HSE predicts that monoclinic InGaO₃ has an electron complexity factor (HSE06) of 1, a HSE06 electron effective mass along the lightest direction of 0.25 m_0, a m_e* (HSE06, heaviest direction) of 0.27 m_0, an assured electron complexity factor (HSE06) of 1, an assured m*_DOS,e (HSE06) of 0.26 m_0 and a minimum vertical separation between the two lowest conduction bands near the CBM (HSE06, up to 5 eV) of 3.88 eV.